{"formula": "KTaO3", "sg": "Pm-3m", "case": "-4.5% uniaxial strain along [111], other dimensions held", "measured": "unstrained KTaO3 (perovskite, cubic, Pm-3m): band gap = 3.62 eV (286 K, second of two analyses, Faraday effect)", "xc": "HSE06@PBE", "calculated band gap Eg [eV]": 3.80}
{"formula": "PbRb2SeSO6", "sg": "R-3m", "xc": "DFT (r2SCAN)", "calculated band gap Eg [eV]": 3.68}